Simulation summary

BiSbN2F2 (C2/c), sheet, 1-layer slab by r2SCAN+D3(BJ)+SOC (remark: doubtful: it includes the strain energy of another functional's geometry) -> heat of formation -0.68 eV per atom
W4S5Se3 (P3m1) by PBE+D3(BJ) -> unit-cell parameter a 3.199 angstrom, length of lattice vector c 24.76 angstrom